DFT results

compound, symmetry, method, result
V₆RuIr, #38, r²SCAN, C44 89.2 GPa; C55 148 GPa; C66 80.3 GPa
NiPd3Si4, P21/m, r²SCAN, C46 -8.3 GPa
Ca₃Au₂Zn₄, #12, r²SCAN, C44 21.8 GPa; C55 18.8 GPa; C66 21.7 GPa; C15 -12.0 GPa; C25 -14.7 GPa; C35 -13.0 GPa
PtZnAl2, Cmcm, r²SCAN, C44 53.4 GPa; C55 77.9 GPa; C66 70.7 GPa